Computed values

With ωB97X-D3(BJ), we obtain for gaseous Mo(CO)2(NH3)⁺ (quartet, cation of: amminedicarbonylmolybdenum) (remark: a ground state's spin is unsure) a Hirshfeld partial charge on molybdenum of 0.60 e, a minimum Hirshfeld fragment charge of one carbonyl ligand of 0.03 e, a most positive carbonyl ligand charge (Hirshfeld) of 0.05 e, a Hirshfeld ligand charge q(NH₃) of 0.32 e, a Mo Hirshfeld spin population of 2.67 and a Hirshfeld spin population per carbonyl ligand (minimum value) of 0.13.
Calculations on gaseous MoCp(OH) (name: (cyclopentadienyl)(hydroxo)molybdenum) with ωB97X-D3(BJ) yield a Hirshfeld partial charge on molybdenum of 0.42 e, a Hirshfeld charge of the cyclopentadienyl ligand of -0.19 e, a q_Hirshfeld(OH) of -0.23 e, a Mo Hirshfeld spin population of 1.77, a sum of Hirshfeld atomic spin populations over the Cp ligand of 0.19 and a Hirshfeld spin on the coordinated OH group of 0.04.